Calculated properties

crystal & space group & case & functional & remark & quadrupole coupling eQVzz/h of ⁹¹Zr [MHz] \\
\hline
HfZrO4 & Pc & interstitial H, polar orthorhombic phase, Hf and Zr in alternate (001) planes, charge 0, spin 1/2, about C1 symmetry, nucleus: Zr with 7 O at 2.05 to 2.25 Å, 3.53 Å from the atom with the most spin & PBEsol on HSE06 geometries & not checked against measurements; this charge is never the stable one & -21.6 \\
baddeleyite (ZrO2) & - & hydrogen-fluorine pair (H(i)–F(O)), charge +1, spin 1/2, on the O site with 3 Zr at a mean 2.09 Å, about C1 symmetry, nucleus: Zr with 6 O at 2.11 to 2.21 Å and 1 F at 2.23 Å, with the most spin & PBEsol on HSE06 geometries & not checked against measurements; this charge is never the stable one & -25.2 \\